Calculated properties

formula, symmetry, functional, nearest neighbours (Zn–Sb) [Å], nearest neighbours (In–Sb) [Å]
ZnInSb2, I-42d, r²SCAN+rVV10, 2.61, 2.82